Computed values

low-density amorphous InGaZnO4 (4.75 g/cm³), O atom (neighbours Ga at 1.80 Å (which has 3 O), Zn at 1.89 Å (4 O), Zn at 1.96 Å (4 O); 2.88 Å from the defect) at an O vacancy holding one H (charge 0; as H on metal; the missing O was bonded to 1 Ga and 3 Zn; nearest metals Ga at 1.6 Å, Zn at 1.8 Å, Zn at 2.2 Å, Zn at 3.7 Å and Zn at 3.8 Å) / LAK on r²SCAN geometries (remark: not checked against measurements; a learned potential made the glass; this form is never the stable one in HSE06) / ¹⁷O isotropic hyperfine coupling constant: -66.8 MHz / smallest-magnitude principal component of the oxygen-17 hyperfine interaction: -51.0 MHz / intermediate-magnitude ¹⁷O A-tensor principal component: -51.7 MHz / largest-magnitude ¹⁷O A-tensor principal component: -97.7 MHz
amorphous In-Ga oxide (In:Ga = 1:2), O atom (neighbours Ga at 1.87 Å (which has 4 O), Ga at 1.91 Å (4 O), Ga at 1.98 Å (4 O); H at 2.28 Å; 2.28 Å from the defect) at interstitial H (charge 0; as H on metal; nearest metals Ga at 2.1 Å, Ga at 2.5 Å, In at 2.5 Å, Ga at 2.6 Å and Ga at 3.1 Å) / HSE06 on r²SCAN geometries (remark: a learned potential made the glass; this form is never the stable one in HSE06) / ¹⁷O isotropic hyperfine coupling constant: -33.5 MHz / smallest-magnitude principal component of the oxygen-17 hyperfine interaction: -21.3 MHz / intermediate-magnitude ¹⁷O A-tensor principal component: -21.6 MHz / largest-magnitude ¹⁷O A-tensor principal component: -57.5 MHz
amorphous In-Ga-Zn-O (In:Ga:Zn = 2:1:3), O atom (neighbours Ga at 1.84 Å (which has 3 O), Zn at 2.00 Å (4 O), In at 2.40 Å (5 O), In at 2.46 Å (6 O); 2.54 Å from the defect) at an O vacancy (charge +1; the missing O was bonded to 1 Ga and 3 Zn; nearest metals Ga at 1.8 Å, Zn at 1.9 Å, Zn at 2.4 Å, Zn at 2.4 Å and Zn at 3.3 Å) / HSE06 on r²SCAN geometries (remark: not checked against measurements; a learned potential made the glass; it may ionize in a larger cell; this form is never the stable one in HSE06) / ¹⁷O isotropic hyperfine coupling constant: -37.1 MHz / smallest-magnitude principal component of the oxygen-17 hyperfine interaction: -26.5 MHz / intermediate-magnitude ¹⁷O A-tensor principal component: -26.9 MHz / largest-magnitude ¹⁷O A-tensor principal component: -58.0 MHz
Ga-Zn-O in the amorphous phase (Ga:Zn at. ratio 1:1), O atom (neighbours Ga at 1.85 Å (which has 4 O), Zn at 2.01 Å (5 O), Zn at 2.04 Å (4 O), Zn at 2.07 Å (4 O); 2.53 Å from the defect) at interstitial H (charge 0; as H on metal; nearest metals Zn at 1.7 Å, Zn at 1.8 Å, Ga at 3.2 Å, Ga at 3.3 Å and Ga at 3.3 Å) / LAK on r²SCAN geometries (remark: a learned potential made the glass; the structure isn't a minimum in HSE06; this form is never the stable one in HSE06) / ¹⁷O isotropic hyperfine coupling constant: -38.0 MHz / smallest-magnitude principal component of the oxygen-17 hyperfine interaction: -17.8 MHz / intermediate-magnitude ¹⁷O A-tensor principal component: -18.0 MHz / largest-magnitude ¹⁷O A-tensor principal component: -78.3 MHz
amorphous In-Ga-Zn-O (In:Ga:Zn = 1:1:4), O atom (neighbours Ga at 1.81 Å (which has 3 O), Zn at 2.02 Å (5 O), In at 2.14 Å (5 O); 2.98 Å from the defect) at an O vacancy (charge +1; the missing O was bonded to 2 Ga and 1 Zn; nearest metals Ga at 1.6 Å, Zn at 1.8 Å, Ga at 2.0 Å, Ga at 3.3 Å and Ga at 3.4 Å) / LAK on r²SCAN geometries (remark: not checked against measurements; a learned potential made the glass; it may ionize in a larger cell; this form is never the stable one in HSE06) / ¹⁷O isotropic hyperfine coupling constant: -36.2 MHz / smallest-magnitude principal component of the oxygen-17 hyperfine interaction: -24.6 MHz / intermediate-magnitude ¹⁷O A-tensor principal component: -24.8 MHz / largest-magnitude ¹⁷O A-tensor principal component: -59.3 MHz
amorphous In-Ga-Zn-O (In:Ga:Zn = 5:1:6), O atom (neighbours Zn at 1.97 Å (which has 3 O), In at 2.12 Å (5 O), Zn at 2.14 Å (5 O), Zn at 2.14 Å (4 O); 2.59 Å from the defect) at interstitial H (charge 0; as H on metal; nearest metals Zn at 1.7 Å, Zn at 1.7 Å, In at 3.0 Å, Ga at 3.3 Å and Zn at 3.7 Å) / LAK on r²SCAN geometries (remark: a learned potential made the glass; the structure isn't a minimum in HSE06; this form is never the stable one in HSE06) / ¹⁷O isotropic hyperfine coupling constant: -38.0 MHz / smallest-magnitude principal component of the oxygen-17 hyperfine interaction: -15.2 MHz / intermediate-magnitude ¹⁷O A-tensor principal component: -15.6 MHz / largest-magnitude ¹⁷O A-tensor principal component: -83.2 MHz
amorphous In-Ga-Zn-O (In:Ga:Zn = 1:2:1), O atom (neighbours In at 2.12 Å (which has 5 O), In at 2.14 Å (5 O), Zn at 2.14 Å (5 O), In at 2.23 Å (6 O); 3.18 Å from the defect) at an O vacancy (charge +1; the missing O was bonded to 1 In, 2 Ga and 1 Zn; nearest metals Ga at 1.8 Å, In at 1.9 Å, Ga at 2.5 Å, Zn at 2.6 Å and Ga at 3.8 Å) / r²SCAN (remark: not checked against measurements; a learned potential made the glass; this form is never the stable one in HSE06) / ¹⁷O isotropic hyperfine coupling constant: -27.1 MHz / smallest-magnitude principal component of the oxygen-17 hyperfine interaction: -17.2 MHz / intermediate-magnitude ¹⁷O A-tensor principal component: -17.3 MHz / largest-magnitude ¹⁷O A-tensor principal component: -46.7 MHz
amorphous In-Ga-Zn-O (In:Ga:Zn = 1:3:6), O atom (neighbours Zn at 1.90 Å (which has 3 O), Zn at 1.93 Å (3 O), Zn at 1.99 Å (4 O), Zn at 2.08 Å (4 O); H at 2.29 Å; 1.85 Å from the defect) at an O vacancy holding one H (charge 0; as H on metal; the missing O was bonded to 1 Ga and 3 Zn; nearest metals Zn at 1.6 Å, Zn at 1.7 Å, Zn at 1.8 Å, Zn at 3.5 Å and Zn at 3.5 Å) / r²SCAN (remark: not checked against measurements; a learned potential made the glass; this form is never the stable one in HSE06) / ¹⁷O isotropic hyperfine coupling constant: -43.9 MHz / smallest-magnitude principal component of the oxygen-17 hyperfine interaction: -23.5 MHz / intermediate-magnitude ¹⁷O A-tensor principal component: -23.7 MHz / largest-magnitude ¹⁷O A-tensor principal component: -84.6 MHz
amorphous In-Ga-Zn-O (In:Ga:Zn = 1:1:2), O atom (neighbours Ga at 1.87 Å (which has 4 O), Zn at 1.99 Å (4 O), In at 2.09 Å (4 O), Zn at 2.28 Å (5 O); 3.78 Å from the defect) at an O vacancy holding one H (charge 0; as H on metal; the missing O was bonded to 2 In and 2 Zn; nearest metals In at 1.9 Å, Zn at 2.0 Å, Zn at 2.2 Å, In at 2.7 Å and Zn at 3.5 Å) / r²SCAN (remark: not checked against measurements; a learned potential made the glass; this form is never the stable one in HSE06) / ¹⁷O isotropic hyperfine coupling constant: -38.8 MHz / smallest-magnitude principal component of the oxygen-17 hyperfine interaction: -29.2 MHz / intermediate-magnitude ¹⁷O A-tensor principal component: -29.5 MHz / largest-magnitude ¹⁷O A-tensor principal component: -57.7 MHz
amorphous Ga-Zn oxide (Ga:Zn = 5:1), O atom (neighbours Ga at 1.87 Å (which has 4 O), Ga at 1.88 Å (4 O), Ga at 1.89 Å (4 O); 2.96 Å from the defect) at an O vacancy holding one H (charge 0; as H on metal; the missing O was bonded to 2 Ga and 1 Zn; nearest metals Ga at 1.8 Å, Zn at 2.0 Å, Ga at 2.2 Å, Ga at 2.6 Å and Ga at 2.8 Å) / HSE06 on r²SCAN geometries (remark: not checked against measurements; a learned potential made the glass; this form is never the stable one in HSE06) / ¹⁷O isotropic hyperfine coupling constant: -97.0 MHz / smallest-magnitude principal component of the oxygen-17 hyperfine interaction: -90.0 MHz / intermediate-magnitude ¹⁷O A-tensor principal component: -90.0 MHz / largest-magnitude ¹⁷O A-tensor principal component: -111 MHz
In-Zn-O in the amorphous phase (In:Zn at. ratio 1:2), O atom (neighbours Zn at 2.00 Å (which has 4 O), Zn at 2.07 Å (4 O), In at 2.13 Å (3 O), In at 2.22 Å (5 O); 5.96 Å from the defect) at an O vacancy holding one H (charge 0; as H on metal; the missing O was bonded to 4 Zn; nearest metals Zn at 1.7 Å, Zn at 1.8 Å, Zn at 2.3 Å, Zn at 3.2 Å and Zn at 3.4 Å) / LAK on r²SCAN geometries (remark: not checked against measurements; a learned potential made the glass; this form is never the stable one in HSE06) / ¹⁷O isotropic hyperfine coupling constant: -49.6 MHz / smallest-magnitude principal component of the oxygen-17 hyperfine interaction: -37.8 MHz / intermediate-magnitude ¹⁷O A-tensor principal component: -38.5 MHz / largest-magnitude ¹⁷O A-tensor principal component: -72.6 MHz
amorphous In-Ga-Zn-O (In:Ga:Zn = 3:1:1), O atom (neighbours In at 2.11 Å (which has 5 O), In at 2.13 Å (6 O), In at 2.26 Å (7 O), In at 2.31 Å (6 O); 2.81 Å from the defect) at an O vacancy (charge +1; the missing O was bonded to 3 In; nearest metals In at 2.0 Å, In at 2.1 Å, In at 2.3 Å, In at 3.3 Å and Ga at 3.6 Å) / r²SCAN (remark: not checked against measurements; a learned potential made the glass; it may ionize in a larger cell; this form is never the stable one in HSE06) / ¹⁷O isotropic hyperfine coupling constant: -31.7 MHz / smallest-magnitude principal component of the oxygen-17 hyperfine interaction: -27.0 MHz / intermediate-magnitude ¹⁷O A-tensor principal component: -27.0 MHz / largest-magnitude ¹⁷O A-tensor principal component: -41.1 MHz
amorphous In-Ga-Zn-O (In:Ga:Zn = 2:3:1), O atom (neighbours Zn at 1.93 Å (which has 4 O), In at 2.09 Å (5 O), In at 2.23 Å (6 O); H at 2.02 Å; 2.02 Å from the defect) with the most spin in its sphere at interstitial H (charge 0; as H on metal; nearest metals Zn at 1.8 Å, Ga at 2.2 Å, In at 2.5 Å, Ga at 3.2 Å and Ga at 3.4 Å) / LAK on r²SCAN geometries (remark: a learned potential made the glass; the structure isn't a minimum in HSE06; this form is never the stable one in HSE06) / ¹⁷O isotropic hyperfine coupling constant: -93.0 MHz / smallest-magnitude principal component of the oxygen-17 hyperfine interaction: -38.0 MHz / intermediate-magnitude ¹⁷O A-tensor principal component: -41.0 MHz / largest-magnitude ¹⁷O A-tensor principal component: -200 MHz
amorphous Ga-Zn oxide (Ga:Zn = 1:5), O atom (neighbours Ga at 1.85 Å (which has 4 O), Ga at 1.89 Å (4 O), Ga at 1.97 Å (3 O); 3.5 Å from the defect) at an O vacancy holding one H (charge 0; as H on metal; the missing O was bonded to 1 Ga and 3 Zn; nearest metals Ga at 1.6 Å, Zn at 2.0 Å, Zn at 2.1 Å, Zn at 2.8 Å and Ga at 3.2 Å) / r²SCAN (remark: not checked against measurements; a learned potential made the glass; this form is never the stable one in HSE06) / ¹⁷O isotropic hyperfine coupling constant: -54.5 MHz / smallest-magnitude principal component of the oxygen-17 hyperfine interaction: -47.6 MHz / intermediate-magnitude ¹⁷O A-tensor principal component: -47.7 MHz / largest-magnitude ¹⁷O A-tensor principal component: -68.2 MHz
amorphous In-Ga-Zn oxide (In:Ga:Zn = 1:4:1), O atom (neighbours Ga at 1.85 Å (which has 4 O), Ga at 1.87 Å (5 O), Ga at 2.20 Å (5 O); 2.36 Å from the defect) at interstitial H (charge 0; as H on metal; nearest metals Zn at 2.0 Å, Ga at 2.1 Å, Ga at 2.6 Å, Ga at 2.9 Å and Ga at 3.2 Å) / r²SCAN (remark: a learned potential made the glass; this form is never the stable one in HSE06) / ¹⁷O isotropic hyperfine coupling constant: -17.8 MHz / smallest-magnitude principal component of the oxygen-17 hyperfine interaction: -7.2 MHz / intermediate-magnitude ¹⁷O A-tensor principal component: -7.4 MHz / largest-magnitude ¹⁷O A-tensor principal component: -38.7 MHz
amorphous In-Ga-Zn-O (In:Ga:Zn = 2:1:2), O atom (neighbours Ga at 1.87 Å (which has 4 O), Ga at 1.89 Å (4 O), Zn at 1.94 Å (4 O); 2.47 Å from the defect) at an O vacancy (charge +1; the missing O was bonded to 1 In, 1 Ga and 1 Zn; nearest metals Ga at 1.7 Å, Zn at 1.9 Å, In at 2.1 Å, Zn at 3.3 Å and In at 3.4 Å) / HSE06 on r²SCAN geometries (remark: not checked against measurements; a learned potential made the glass; this form is never the stable one in HSE06) / ¹⁷O isotropic hyperfine coupling constant: -66.4 MHz / smallest-magnitude principal component of the oxygen-17 hyperfine interaction: -57.7 MHz / intermediate-magnitude ¹⁷O A-tensor principal component: -57.9 MHz / largest-magnitude ¹⁷O A-tensor principal component: -83.8 MHz